PtMnCuS₄ (space group Imma, #74)
functional: DFT (r2SCAN)
ρ × λ (worst axis): 313 ×10⁻¹⁶ Ω m²

Zn₂La₅Te (space group I4/mcm, #140)
functional: DFT (r2SCAN)
Drude plasma energy ħΩ_p: 2.16 eV
r.m.s. Fermi speed: 2.37 ×10⁵ m/s
product of electrical resistivity ρ and carrier mean free path λ: 27.7 ×10⁻¹⁶ Ω m²
lowest Drude plasma frequency: 1.60 eV
maximum Drude plasma frequency: 2.97 eV
resistivity × MFP along the best axis: 16.2 ×10⁻¹⁶ Ω m²